Calculated properties

Formula; Symmetry; Case; Theory; Result
LaYAl₂O₆; I-42m, no. 121; uniaxial [100] strain of -1.6%; PBE; atomic volume 10.7 Å3/atom
Na8InAg3Pb4; P-6m2; -; PBE; calculated band gap E_g 0.00 eV